DFT results

Crystal; Case; Theory; Remark; Contribution of molybdenum 5s atomic orbitals to the molecular orbital holding the excess electron in the rearranged anion [%]; Contribution of molybdenum 4d atomic orbitals to the molecular orbital holding the excess electron in the rearranged anion [%]; Contribution of oxygen 2p atomic orbitals to the molecular orbital holding the excess electron in the rearranged anion [%]; ⟨r²⟩^(1/2) of the extra electron's orbital in the rearranged anion [Å]
gaseous Mo(O2CH)2; name: bis(formato)molybdenum; ωB97M-V//ωB97X-D3(BJ); a ground state's spin is unsure; 48; 43; 5; 1.8